Crystal	Case	Theory	Remark	Lower limit of log10 of the uptake-rate ratio Ru(0001)/SiO₂ at 250 °C	Upper bound on log10 of the uptake-rate ratio, Ru(0001) to SiO₂, at 250 °C
bare Ru(0001) vs. a-SiO₂ (4.1 OH/nm²)	initial uptake of tricarbonyl(trimethylenemethane)ruthenium after the inhibitor C6H6 (100 Pa; a full layer wherever it stays), precursor partial pressure 10 Pa	transition-state theory on r²SCAN+rVV10 (no better than guessing on published processes)	this method missed its lab check on sticking probabilities; first steps on ideal surfaces, not a film's selectivity; one patch of a glass that a learned potential made; the limits are for a further step that takes 1 s or no time; the reference surface relaxed to a lower form; the slab has a lower form; this approach missed its lab check on selectivity; uptake on Ru(0001) is rough	-6.5	-5.0